C14H10BrN3 (Cc) | r²SCAN+rVV10 | effective mass of electrons 6.70 m₀
Nd3NiGaS7 (P63) | r²SCAN | effective mass of electrons 5.00 m₀
CdNiTe2O6 (No. 1) | r²SCAN+U | effective mass of electrons 2.30 m₀
C10H16Br2N2O2S (No. 2) | r²SCAN+rVV10 | effective mass of electrons 28.00 m₀
C22H40N2O4 (P-1) | r²SCAN+rVV10 | effective mass of electrons 8.50 m₀
strontium ytterbium osmium oxide (Sr2YbOsO6) (No. 14) | r²SCAN | effective mass of electrons 8.80 m₀
magnesium indium vanadium oxide (Mg2InVO6) (No. 146) | r²SCAN | effective mass of electrons 2.80 m₀
ScAgBaSeS2 (No. 63) | r²SCAN | effective mass of electrons 1.00 m₀
cesium lithium bromide (CsLi2Br3) (No. 71) | r²SCAN+rVV10 | effective mass of electrons 0.38 m₀
barium nickel hydride (BaNiH6) (No. 166) | r²SCAN | effective mass of electrons 0.49 m₀
MgPbTeO6 (No. 163) | r²SCAN | effective mass of electrons 0.23 m₀
C7H6CuN5 (P21) | r²SCAN+rVV10 | effective mass of electrons 9.70 m₀
rubidium tin vanadium bromide (RbSnVBr6) (No. 149) | r²SCAN+U+rVV10 | effective mass of electrons 49.00 m₀
Ra2FePaO6 (Fm-3m) | r²SCAN+U | effective mass of electrons 6.80 m₀
NaGaSn2Br6 (R3) | r²SCAN+rVV10 | effective mass of electrons 1.10 m₀
SrZrP2O8 (No. 2) | r²SCAN | effective mass of electrons 7.10 m₀